Crystal; Space group; Functional; Mass per unit volume [g/cm^3]; ⟨dNN⟩ [angstrom]; Cell length a [angstrom]; Unit-cell parameter b [angstrom]; Unit-cell parameter c [angstrom]; Lattice angle β of the conventional cell [deg]
monoclinic Ti₂MnSeS₅; No. 8; r2SCAN+rVV10; 3.690; 2.380; 12.91; 3.423; 8.354; 108.1